First-principles data

1. Tl4CdNb2O8 [C2]: DFT-HSE06 theoretical band gap 3.62 eV
2. LuTaP2 [P63/mmc]: r2SCAN, harmonic r2SCAN-calculated lowest optical vibrational frequency at Γ (minus sign for imaginary modes) 71 cm-1, ω_max(Γ) (r2SCAN, no LO-TO splitting) 385 cm-1, ω_min at cell-doubling q-points (r2SCAN, negative if imaginary) 43 cm-1, max. imag. phonon freq. (r2SCAN, listed as negative, 0 if none) 0 cm-1, maximum phonon energy ħω_max (r²SCAN) 385 cm-1, avg. phonon freq. (DFT, r2SCAN) 227 cm-1
3. TiGe [Cmcm], spin-orbit: if heavy: anisotropic Eliashberg theory in r2SCAN anisotropic Eliashberg Tc (r2SCAN, with any spin-orbit correction) 0.0 K
4. Ga8ON7 [P3m1]: DFT-r2SCAN shear modulus of elasticity 94 GPa, Young's modulus 241 GPa